First-principles data

CsLiCdO2 [C2/m, monoclinic] by DFT-r2SCAN (remark: doubtful) -> directional harmonic mean hole mass ⟨1/m_h*⟩⁻¹ 2.300 m_0
Hf5AlPb2, (101)-oriented slab, ≈7-Å-thick layer by DFT-PBEsol -> WF 3.76 eV
In4Ga2AsSb5 [P3m1], neutral In vacancy (site 3 of 4), 36-atom cell by DFT-PBEsol -> calculated E_gap (HOMO-LUMO) 0.000 eV
Nb8ReWMo2 [C2/m] by MACE-MPA-0 (machine-learned potential) -> S-wave velocity of the polycrystalline material 2.396 km/s, Debye temperature from elastic wave velocities 312.1 K
ordered GaP0.2As0.6Sb0.2 [R3m, rhombohedral] by HISS -> calculated minimum vertical band gap 0.764 eV, directional harmonic mean hole mass ⟨1/m_h*⟩⁻¹ 0.193 m_0
K3F2Br [Immm, orthorhombic] by DFT-PBEsol -> incompressibility 22 GPa
ordered In0.8Ga0.2N [R3m, rhombohedral], oxygen substituting for nitrogen (ON) (site 5 of 5), 1 of 15 replaced by DFT-HSE06 -> substitutional energy -2.13 eV
Mg2Pt [I4/mcm, tetragonal], thallium substituting for magnesium (TlMg), 1 of 16 replaced by HSEsol -> electronic density of states near the Fermi level (within about 0.4 eV) 0.274 states/eV per atom
bismuth diselenide [C2/m, monoclinic], freestanding sheet, 2-layer stack by HSE06+D3 -> calculated energy gap 1.60 eV
GeSi6C6Sn [Cm], neutral Sn interstitial, 28-atom cell, from the pure elements by BEEF-vdW (remark: doubtful: it includes the strain energy of another functional's geometry) -> formation energy E_f 9.35 eV
Y2GeAs [Cmcm, orthorhombic], (001) surface, film thickness 7.9 Å by DFT (LDA) (remark: doubtful: it includes the strain energy of another functional's geometry) -> specific surface energy 1.42 J/m2
Hf3P [Cmcm, orthorhombic], (010) surface, film thickness 15.4 Å by WC -> electronic density of states near the Fermi level (within about 0.2 eV) 0.917 states/eV per atom
GeSiC3 [R-3m], P substituting for Si, 1 in 8 by DFT-r2SCAN -> unit-cell parameter a 3.054 Å, c-axis lattice parameter 38.07 Å, average distance from the dopant site to its 3 nearest neighbors 1.839 Å, change in cell volume per atom -0.626 %
ZrTaN3 [Pnma, orthorhombic], (001) surface, film thickness 12.0 Å by DFT-HSE06 -> calculated energy gap 1.05 eV
purple plague (gold dialuminide) [Fm-3m, cubic], silver substituting for aluminum (AgAl), 1 of 32 replaced by r2SCAN+SOC (remark: doubtful) -> substitutional energy 1.31 eV
Mn2Ir, (010)-oriented slab, thickness ≈ 7 Å, Pt substituted for the outermost Ir by DFT-HSE06 -> magnetization M 2.93 μB/atom
Sr3In4Ge2 [C2/m, monoclinic], (010) surface, film thickness 6.9 Å by WC -> electronic density of states near the Fermi level (within about 0.2 eV) 0.459 states/eV per atom
Ti7Mn2 [C2/m], (001) surface, 17.9 Å film by r2SCAN+rVV10 -> specific surface energy 2.18 J/m2
TlGaSe2 [I4/mcm], (100) surface, 11.9 Å film by DFT-r2SCAN -> conduction band minimum below the vacuum level 4.96 eV
WNi9Sn2 [P4/mmm], Cd substituting for Sn, 1 in 8 by DFT-r2SCAN -> substitutional energy 0.42 eV
zinc-blende InAs [F-43m], Mn substituting for In, 6.25% Mn by DFT-r2SCAN (remark: doubtful) -> total spin magnetic moment of the cell 4 μB
SrAuP [I-4m2, tetragonal] by DFT-r2SCAN -> ΔE_f -0.96 eV/atom
Cu2GeSTe2 [Imm2, orthorhombic] by PET-MAD-S 1.6 (machine-learned potential) -> incompressibility 59 GPa
KLaTi2O6 [P4/mmm, tetragonal], hafnium substituting for titanium (HfTi), 1 of 8 replaced by DFT-HSE06 -> calculated widest gap in the density of states around E_F 3.362 eV, calculated E_gap (HOMO-LUMO) 3.362 eV
Ti10Si7 [P-31m], Al substituting for Si (12-fold site), 1 in 14 by r2SCAN+D3(BJ)-ATM -> electronic density of states near the Fermi level (within about 0.4 eV) 0.704 states/eV per atom
ordered CoGa0.8Al0.2 [P4/mmm, tetragonal], (110) surface, film thickness 4.0 Å by DFT-r2SCAN -> electronic density of states near the Fermi level (within about 0.2 eV) 0.572 states/eV per atom, spin polarization P close to the Fermi level -33.53 %, largest atomic spin magnetic moment 1.484 μB
TaWGeSi3 [P4mm], neutral Si vacancy (next to 1 Ge, 4 Si, 1 Ta and 4 W), 24-atom cell by DFT-r2SCAN -> average outward movement of the atoms coordinating the defect site 0.006 Å, displacement d_max of the most displaced host atom 0.203 Å
Cu2Sb2Se5 [C2/m, monoclinic] by HSE06+D3(BJ) (remark: doubtful: it includes the strain energy of another functional's geometry) -> ΔE_f -0.09 eV/atom
LaRhIn2 [Cmcm], (001) surface, 7.9 Å film by DFT-PBEsol -> WF 3.85 eV
In2Si2O7 [Fd-3m], W substituting for In, 1 in 8 by DD-r2SCANH (remark: doubtful: the moment doesn't fit the electron count, so bands are partly filled on this k-mesh) -> calculated widest gap in the density of states around E_F 2.321 eV, calculated E_gap (HOMO-LUMO) 0.000 eV, total spin magnetic moment of the cell 1.5 μB, largest atomic spin magnetic moment 1.257 μB
rutile-like Co(dca)2, sulfur substituting for nitrogen (SN) (next to 1 C), 1 of 24 replaced by DFT-PBEsol -> substitutional energy 1.28 eV
Hf3Co [Cmcm, orthorhombic], neutral missing hafnium atom (VHf) (14-fold site), cell size N_atoms = 24 by r2SCAN+rVV10 -> electronic density of states near the Fermi level (within about 0.4 eV) 1.073 states/eV per atom